Calculated properties

## Co7Fe9 (Pm-3m)
r2SCAN results
average Bader volume of Fe: 11.0 Å³
average Bader volume of Co: 11.9 Å³

## C14H14CdN6O3S2 (C2/c)
r²SCAN+rVV10 results
average Bader volume of Cd: 15.6 Å³
average Bader volume of C: 9.6 Å³
average Bader volume of O: 18.1 Å³
average Bader volume of N: 16.8 Å³
average Bader volume of H: 4.4 Å³
average Bader volume of S: 30.0 Å³

## Cu2In2TeS3 (C2)
r2SCAN results
average Bader volume of Cu: 15.0 Å³
average Bader volume of In: 20.2 Å³
average Bader volume of Te: 36.6 Å³
average Bader volume of S: 26.4 Å³

## Ni2Co (C2/m)
r2SCAN results
average Bader volume of Co: 10.4 Å³
average Bader volume of Ni: 10.6 Å³

## KLi2Tl3I6 (C2/m)
r²SCAN+rVV10 results
average Bader volume of K: 21.4 Å³
average Bader volume of Li: 4.6 Å³
average Bader volume of Tl: 33.9 Å³
average Bader volume of I: 51.7 Å³

## Zr2MoPd (P4/mmm)
r2SCAN results
average Bader volume of Zr: 14.6 Å³
average Bader volume of Mo: 22.1 Å³
average Bader volume of Pd: 22.3 Å³

## FrCu3SeS (P3m1)
r²SCAN+rVV10 results
average Bader volume of Fr: 43.9 Å³
average Bader volume of Cu: 19.8 Å³
average Bader volume of Se: 35.9 Å³
average Bader volume of S: 30.1 Å³

## NbS2 (P1)
r²SCAN+rVV10 results
average Bader volume of Nb: 12.3 Å³
average Bader volume of S: 23.6 Å³

## Ta5Ge3 (I4/mcm)
r2SCAN results
average Bader volume of Ta: 15.7 Å³
average Bader volume of Ge: 17.8 Å³

## ThCuKSe2S (Cmcm)
r²SCAN+rVV10 results
average Bader volume of K: 20.9 Å³
average Bader volume of Cu: 14.6 Å³
average Bader volume of Th: 21.0 Å³
average Bader volume of Se: 35.2 Å³
average Bader volume of S: 28.2 Å³

## In2Cu2Mg (P-3m1)
r2SCAN results
average Bader volume of Mg: 6.5 Å³
average Bader volume of Cu: 18.8 Å³
average Bader volume of In: 23.6 Å³

## NbCa2Li3O6 (C2/m)
r2SCAN results
average Bader volume of Li: 3.4 Å³
average Bader volume of Ca: 11.3 Å³
average Bader volume of Nb: 8.8 Å³
average Bader volume of O: 15.9 Å³

## In5Zn2Sc4 (P2/m)
r2SCAN results
average Bader volume of Sc: 12.8 Å³
average Bader volume of Zn: 21.1 Å³
average Bader volume of In: 28.3 Å³

## InLaBaO4 (P21/c)
r2SCAN results
average Bader volume of Ba: 24.6 Å³
average Bader volume of La: 19.1 Å³
average Bader volume of In: 11.3 Å³
average Bader volume of O: 14.8 Å³

## Cs2PtSe2O6 (C2/m)
r2SCAN results
average Bader volume of Cs: 38.4 Å³
average Bader volume of Pt: 24.3 Å³
average Bader volume of Se: 17.5 Å³
average Bader volume of O: 16.4 Å³

## CoSb3P6O24 (P1)
r²SCAN+U results
average Bader volume of Co: 7.3 Å³
average Bader volume of Sb: 8.4 Å³
average Bader volume of P: 2.7 Å³
average Bader volume of O: 15.7 Å³

## HfAg2S3 (Cmce)
r2SCAN results
average Bader volume of Ag: 18.8 Å³
average Bader volume of Hf: 12.4 Å³
average Bader volume of S: 24.0 Å³

## In7Pt2Pu (I4/mmm)
r2SCAN results
average Bader volume of Pu: 24.0 Å³
average Bader volume of Pt: 25.5 Å³
average Bader volume of In: 23.0 Å³

## V2YbO6 (C2/m)
r²SCAN+U results
average Bader volume of Yb: 12.9 Å³
average Bader volume of V: 6.6 Å³
average Bader volume of O: 13.4 Å³

## Al4Ga2NiLa (P4/mmm)
r2SCAN results
average Bader volume of La: 22.3 Å³
average Bader volume of Ni: 29.1 Å³
average Bader volume of Ga: 26.0 Å³
average Bader volume of Al: 10.0 Å³

## SnSr (Pnma)
r2SCAN results
average Bader volume of Sr: 22.9 Å³
average Bader volume of Sn: 46.8 Å³

## Ag2La (Imma)
r2SCAN results
average Bader volume of La: 23.9 Å³
average Bader volume of Ag: 24.6 Å³

## Ti4BTe2 (I4/m)
r2SCAN results
average Bader volume of Ti: 11.7 Å³
average Bader volume of B: 12.9 Å³
average Bader volume of Te: 32.4 Å³

## AlPd6Ni (Cmmm)
r2SCAN results
average Bader volume of Ni: 11.2 Å³
average Bader volume of Pd: 16.3 Å³
average Bader volume of Al: 6.2 Å³